formula, case, theory, remark, "reaction energy relative to isolated adsorbed species, without coadsorbate interactions [eV]"
"SiHCl3* → SiCl3* + H* on F-precovered, Si-terminated tetragonal MoSi2(112) (16.9 F/nm²)", slab cell with a surface area of 1.24 nm², rev-vdW-DF2, "not checked against measurements; the surface itself rearranges; the layer rearranges into a higher form than its reference, and a lower one may exist; may include a further rebuilding of the surface", 1.16